Simulation summary

When S on Ge's site next to interstitial O in diamond-cubic Ge (Fd-3m) (at the measured lattice, charge +1, Cs symmetry, atom: the defect's O, with 2 Ge as neighbours) is calculated with r2SCAN meta-GGA (remark: the cell may be too small), the Ge–O–Ge bond angle is 133 deg.